Computed values

At the PET-OMAD-S (machine-learned potential) level, Be2SnGeP2As2 (C2) shows a formation enthalpy of -0.20 eV/atom. At the AM05 level, CaAgSiGe2 (I4mm) shows a formation enthalpy of -0.25 eV/atom. At the revTPSS level, TiZrNi2 (Amm2) (remark: doubtful: it includes the strain energy of another functional's geometry) shows a formation enthalpy of -0.37 eV/atom. According to DFT-LDA, Ti2Pt2GeSi (R3m) has a formation enthalpy of -0.96 eV/atom.